ωB97M-V//ωB97X-D3(BJ) predicts that gaseous PtOBr2 (name: dibromooxoplatinum) (remark: not checked against measurements; a ground state's spin is unsure; spin-contaminated; lacks the spin-orbit correction) has a vertical ionisation energy (VIE) of 10.17 eV. HISS gives a Ga vacancy near the interface of Al2O3 on GaN(0001) (interface 2: N-polar GaN(000-1) against Al2O3, site 4.2 Å into GaN with 4 N neighbours) (remark: one site in one model; a metastable level in HSE06; the defect moves or rebonds away from this site; includes a wider rearrangement of the stack; not converged with the cell's size; the same calculation in HSE06 missed its lab check) an energy of the +3/+2 transition level relative to the valence-band edge of GaN of 1.56 eV.